Computed values

Crystal & Space group & Functional & Formation enthalpy [eV per atom] \\
\hline
Pb₂CdS₂Se & P1 & DFT-HSE06 & -0.59 \\